| Formula | Symmetry | System | Method | Remark | Result |
|---|---|---|---|---|---|
| Fe5Ni6Ge | - | (001) film, about 10 Å thick (on the ordered crystal's own axes), with Cr for the outermost Fe | GGA-PBEsol | - | density of states within about 0.2 eV of the Fermi level 1.137 states/eV per atom; spin polarisation near the Fermi level 19.59 %; largest spin moment on one atom 3.230 μB |
| AgPt3 | P-6m2 | - | GGA-PBEsol | - | density of states within about 0.4 eV of the Fermi level 1.136 states/eV per atom |
| HfB2 | P-3m1 | Mg replacing Hf (Mg_{Hf}), 1 of 18 replaced | PET-OMat-S (machine-learned potential) | - | substitution energy 2.82 eV |
| CoFe5Ge6 | P2/m | - | r²SCAN | doubtful | density of states within about 0.4 eV of the Fermi level 0.577 states/eV per atom; spin polarisation near the Fermi level -8.43 %; largest spin moment on one atom 2.324 μB |
| Ga4BP5 | R3m | neutral vacancy on the P sublattice (V_{P}) (site 1 of 5), 40 atoms/cell | PBEsol+D3 | doubtful: the moment doesn't fit the electron count, so bands are partly filled on this k-mesh | net spin moment of the cell 0.778 μB; largest spin moment on one atom 0.174 μB |
| ordered In0.25Al0.75P0.5As0.5 | P3m1 | neutral Al-on-In antisite (Al_{In}), 72-atom cell, chemical potentials of the pure elements | r²SCAN | - | defect formation energy -0.81 eV |
| CuYMg | P-62m | Lu replacing Y (Lu_{Y}), 11.1% Lu-doped | r2SCAN+SOC | - | density of states within about 0.4 eV of the Fermi level 0.794 states/eV per atom |
| 4H-AgI | P63mc | sheet, 2 layers | HISS | - | ionization potential 6.71 eV |
| ordered Cd0.2Zn0.8O (100) surface | I-4 | 14.7 Å thick film | HSE | - | ionization potential 6.76 eV |
| Pt6RhRu | P4/mmm | neutral C interstitial defect (C_{i}), 32 atoms/cell | r2SCAN+SOC | - | density of states within about 0.4 eV of the Fermi level 1.249 states/eV per atom |
| L12 FePd3 | Pm-3m | Mo substituting for Fe, 1 in 8 | r²SCAN | - | lattice constant a 3.868 Å; mean distance from the doped site to its 12 nearest neighbours 2.735 Å; change in volume per atom 0.597 % |
| Cu3Ag7 (110) surface | P4mm | 6.0 Å thick film | GGA-PBEsol | - | surface energy 1.25 J/m² |
| Al8Fe4Lu | I4/mmm | neutral Al-on-Fe antisite (Al_{Fe}), 26-atom cell, chemical potentials of the pure elements | vdW-DF-C09 | doubtful: it includes the strain energy of another functional's geometry | defect formation energy 0.66 eV |
| Zr3MgN4 | I4/mmm | - | r²SCAN | - | lattice constant a 4.528 Å; lattice constant c 9.110 Å |
| Ni5Ru3 | Amm2 | - | RPA@PBEsol | doubtful: it includes the strain energy of another functional's geometry | energy of formation 0.15 eV per atom |
| GaHf2C (11-20) surface | R-3m | 4.9 Å thick film | GGA-PBEsol | - | work function 3.59 eV |
| ordered InP0.875As0.125 | Pmmm | Sn replacing In (Sn_{In}) (site 1 of 4), 1 of 16 replaced | r²SCAN | - | substitution energy 0.14 eV |
| Rh3Al4 | R-3m | neutral Rh vacancy (11-fold site), 28-atom cell | r²SCAN | - | mean outward shift of the defect site's first shell of neighbours 0.032 Å; largest shift of a host atom 0.178 Å |
| ZnNi3Sc2 (10-10) surface | P63/mmc | 12.9 Å thick film | r²SCAN | - | density of states within about 0.2 eV of the Fermi level 0.674 states/eV per atom |
| L10 CuAu (101) surface | - | 15.5 Å thick film | HSE | - | work function 4.83 eV |
| CdSiAs2 | P-4m2 | Al replacing Si (Al_{Si}), 1 of 8 replaced | r2SCAN+D4 | - | substitution energy -1.00 eV |
| Al3In4P2As5 | P1 | Sn replacing As (Sn_{As}) (site 2 of 5), 1 of 10 replaced | r²SCAN | - | lattice constant a 4.108 Å; lattice constant b 7.206 Å; lattice constant c 12.66 Å; mean distance from the doped site to its 4 nearest neighbours 2.717 Å; change in volume per atom 1.677 % |
| ZrHf5S3 | R3 | - | HSE | - | density of states within about 0.4 eV of the Fermi level 0.236 states/eV per atom; energy of mixing from Zr2S and Hf2S in the P-3m1 structure -0.212 meV/atom |
| Ta2Nb4As3P3 | C2 | neutral As-on-Nb antisite (site 3 of 3), 36-atom cell | HSE | doubtful: the moment doesn't fit the electron count, so bands are partly filled on this k-mesh | theoretical gap between filled and empty levels 0.000 eV; net spin moment of the cell 0.503 μB; largest spin moment on one atom 0.168 μB |